| Compound | Symmetry | System | Functional | ρ [g/cm3] | Nearest-neighbor distance averaged over all atoms [Å] | Average distance from the In site to its 4 nearest neighbors [Å] |
|---|---|---|---|---|---|---|
| copper indium oxide (CuInO₂) | Cmc2₁ | pressurized to 2.5 GPa | DFT-PBEsol | 6.830 | 2.016 | 2.112 |